Simulation summary

- trigonal RbCdYF6 [#149]: optB88-vdW calculated band gap 5.02 eV
- trigonal Be3PbS3Se [#156]: B3LYP calculated band gap 1.19 eV